Simulation summary

Q: What does DFT-HSE06 give for the (001) facet of tetragonal Ti6C2O (space group P4_2/mnm) (13.7 Å film)?
A: The WF is 3.19 eV.

Task: estimate the DFT-PBEsol result for the (110) surface of MgLa2 (space group P4/mmm) (5.3 Å film).
Answer: WF 3.15 eV

Q: What does DFT-PBEsol give for the (110) facet of rock-salt SnAs (space group Fm-3m) (8.1 Å film)?
A: The WF is 4.83 eV.

Q: What does DFT-PBEsol give for the (001) facet of tetragonal PdTeI (space group P4_2/mmc) (8.4 Å film)?
A: The WF is 4.61 eV.